[harmonic transition-state theory on optB88-vdW//rev-vdW-DF2] reaction Ru(EtCp)2* → Ru(EtCp)* + (EtCp)* on Ru(10-15) precovered with 5.9 O per nm², periodic surface cell of 1.69 square nanometres (remark: the same calculation in rev-vdW-DF2 missed its lab check on clean surfaces' barriers; the layer rearranges into a higher form than its reference, and a lower one may exist; the search may have missed a lower arrangement of the layer; may be too fast, as any rise to the separated fragments isn't counted): log10 of the reactive uptake coefficient at 300 °C, excluding site blocking by the layer = 0.0